Calculations on an O atom (bonded to 2 In and 1 Ga; to 3 In and 1 Ga without the defect; 3.09 Å from the defect) at an O vacancy with one H 3.9 Å away (charge -1; as H on metal; the missing O was bonded to 1 In and 2 Ga; the metals nearest to the vacant site are In at 1.4 Å, Ga at 1.7 Å, Zn at 2.2 Å, Ga at 2.8 Å and Zn at 3.6 Å) in amorphous In-Ga-Zn-O (In:Ga:Zn = 1:2:1) with HSE06 on r2SCAN geometries (remark: such values missed their lab check; a learned potential made the glass; metals trap two of the electrons, and in HSE06 such forms are almost never as stable as charge +1) yield a ¹⁷O NMR quadrupolar coupling parameter C_Q of 3.78 MHz.
Calculations on wurtzite AlN with Mg on 16.7% of the cation sites and Si on 16.7% of the cation sites ((0001) film at +1% biaxial strain, one quasi-random Al32Mg8Si8N48 cell, uniform polarization reversal through the layered hexagonal structure) with r2SCAN (remark: not checked against measurements) yield a ferroelectric switching energy barrier of 371.5 meV per formula unit, a relative energy of the reversed state (initial state = 0, dopants not redistributed) of 1.2 meV per formula unit and a Psp (half the switching charge along c) of 129.6 μC/cm2.
Calculations on MgZnO2 (Pmc21) with In on 12.5% of the Mg sites (2.6×10²¹ cm⁻³) (ordered alloy, periodic array of neutral dopants, at the undoped r2SCAN lattice, no spin-orbit coupling) with LAK on r2SCAN geometries (remark: not checked against measurements) yield a scattering potential of the dopant for conduction electrons (product of cell volume and r.m.s. matrix element, wave vector change 0.96 Å⁻¹, 1.88 eV from the band edge) of 140 eV Å³.
With PBEsol, we obtain for the band of the symmetric Ga-C stretch of CH3 bonded to Ga (one mode per cell) at the reacting site before the step O-GaMe2* + H2O → O-GaMe(OH)* + CH4 (earlier: GaMe3 binds at O-H and loses Me as CH4) on amorphous InGaZnO₄ with 6.9 OH/nm² (lateral cell size 1.2 nm²) (remark: one small patch, and a learned potential made the glass) a bond length averaged over the stretching bonds of 1.951 Å.
Calculations on vacancy-mediated tantalum diffusion in trinickel silicide (Ni₃Si) (space group No. 221) (substituting for Ni, as a complex with a vacant Ni site) with r2SCAN (remark: this method missed its lab check; an upper bound) yield a Q at fixed vacancy concentration of 0.78 eV.
Calculations on the abstraction Pt(CH₃)₂(CO)₂(g) + NH₂(g) → Pt(CH₂)(CH₃)(CO)₂(g) + NH₃(g) with CCSD(T)//ωB97X-D3(BJ) (remark: the same calculation in ωB97M-V missed its lab check on transition metals' reaction enthalpies) yield an enthalpy of reaction at 298 K of -39.7 kJ/mol.
With r2SCAN on HSE06 geometries, we obtain for a Ru_Sn center in cassiterite (tin(IV) oxide) (charge +1, spin 3/2, about D2h symmetry, nucleus: O with 3 Sn at 2.06 to 2.07 Å, 4.25 Å from the atom with the most spin, mean of 8 alike) an oxygen-17 quadrupole coupling constant (QCC) of 6.39 MHz and an integrated spin magnetization in the atom's Voronoi volume of 0.004 electrons.
With r2SCAN with semicore states, we obtain for an O atom (bonded to 1 In and 2 Ga at 1.84 to 2.05 Å) in amorphous In-Ga-Zn-O (In:Ga:Zn = 1:4:1) (pristine structure from quench run 8) (remark: such values missed their lab check; a learned potential made the glass) a ¹⁷O NMR quadrupolar coupling parameter C_Q of 5.02 MHz.